Computed values

PET-OMat-S (machine-learned potential) gives a neutral missing palladium atom (next to 8 Pd, 2 Pt and 2 V) in intermetallic VPt2Pd6 in Fmmm, orthorhombic (27-atom cell, from the pure elements) a formation enthalpy of 1.34 eV.

r2SCAN predicts that an intermetallic TaCoAl2(110) slab in P4/mmm, tetragonal (8.0 Å film) has an electron work function of 4.44 eV.

r2SCAN gives lanthanum scandium aluminum oxide (La2ScAlO6) in R-3, rhombohedral (remark: doubtful: the cell and its end members may not have kept one structure) a ΔE_mix vs. R-3c LaAlO3 and R-3c LaScO3 of 9.894 meV atom⁻¹.

HSE06 gives neutral zinc on the magnesium site (next to 1 S and 3 Te) in Mg2Zn5STe6 in R3m, rhombohedral (42-atom cell, from the pure elements) a formation enthalpy of 0.83 eV.

PET-OMat-S (machine-learned potential) gives cadmium incorporated on the thallium sublattice in sodium thallium indium sulfide (Na2TlInS4) in P2/m, monoclinic (1 in 4) a substitutional energy of -0.31 eV.

r²SCAN+SOC gives intermetallic Mg9LaRh3 in P-1, triclinic an electronic density of states near the Fermi level (within about 0.4 eV) of 0.618 states/eV per atom.

PBEsol+DMFT gives calcium manganese iridium oxide (CaMnIrO4) in P2/m, monoclinic a max. long-lived d moment (PM state) of 3.916 Bohr magnetons and a largest equal-time local magnetic moment of any d shell of 3.985 Bohr magnetons.

HISS gives aluminum incorporated on the gallium sublattice in intermetallic La3Ga in P6_3/mmc, hexagonal (1 in 6) an electronic density of states near the Fermi level (within about 0.4 eV) of 0.795 states/eV per atom.

r2SCAN gives an intermetallic Ba3CuIn(010) slab in C2/m, monoclinic (8.6 Å film) an E_surf of 0.33 J m-2.

r2SCAN gives an intermetallic RuCo5Ni(11-20) slab in R3m, rhombohedral (3.8 Å film) an electron work function of 4.20 eV.

r2SCAN gives intermetallic Mg5YAg6 in P2/m, monoclinic an electronic density of states near the Fermi level (within about 0.4 eV) of 0.326 states/eV per atom.

r2SCAN gives silicon incorporated on the phosphorus sublattice in cesium sodium copper phosphide (CsNaCuP) in P2_1/m, monoclinic (1 in 8) a substitutional energy of 2.19 eV.